DFT results

Compound, System, Theory, Remark, Ionization energy [eV]
Ge2NCl, sheet, PBE, -, 4.7
BiSbTe₃, sheet, WC, -, 5.3
HfSSe, "sheet, +2.4% biaxial strain in its plane", rSCAN, doubtful, 6.5
HAlO₂, "sheet, uniaxially strained in-plane by -1.2%, normal to a shortest lattice vector", PBE, -, 5.7
GeO, sheet, SCAN, -, 6.0
GeSe, sheet, HSEsol, -, 4.5
InSbTe₃, sheet, PBEsol, doubtful, 4.8
PtPdSe₂S₂, "sheet, both in-plane lattice constants changed by +0.8%", AM05, -, 5.1
germanium telluride, sheet, PBEsol, -, 4.1
GeBrI, "sheet, +1.5% biaxial strain in its plane", PBE, doubtful, 6.4
WMoS₄, "sheet, both in-plane lattice constants changed by -1.5%", RPBE, -, 5.6
PbPTe₃, sheet, HSE06@PBE, -, 5.2
WMoTe₄, sheet, PBEsol, -, 4.7
GeSb2S2Te2, sheet, rVV10, doubtful, 6.4
WSe2, sheet, LAK, -, 5.2
MgSnS₂, "sheet, uniaxially strained by +4% along a shortest lattice vector, transverse dimensions unchanged", LDA, doubtful, 6.2
Sn₂Ge₂SeTe₃, "sheet, both in-plane lattice constants changed by +0.8%", r2SCAN+rVV10, doubtful, 4.1
ScSb₃Se₂Te₄, sheet, PBE, doubtful, 4.8
MoSeTe, sheet, PBEsol, doubtful, 4.8
Sn₃GeSSe₇, "sheet, both in-plane lattice constants changed by -1%", PBE+D3(BJ), doubtful, 5.9
arsenic triselenide, sheet, revPBE+D3, -, 5.2
indium monotelluride, sheet, PW91, -, 5.5
ZrSn₂PtSe₈, "sheet, both in-plane lattice constants changed by +2.25%", PBE0@PBE, -, 6.7
PbO, sheet, PBE, -, 4.4
BiSb₃S₆, sheet, PBE, doubtful, 5.4
AsSbSe₂Te, sheet, PW91, doubtful, 5.5
GeSSe, "sheet, lattice fixed to that of HfSSe", WC, doubtful, 6.5
molybdenum disulfide, "sheet, uniaxially strained by +2% along a shortest lattice vector", r²SCAN, -, 6.1
GeS2, sheet, PBEsol, -, 5.4
ZrSSe, sheet, PBE, doubtful, 5.9
MoSSe, sheet, rSCAN, -, 5.9
gallium selenide, sheet, r²SCAN, -, 6.1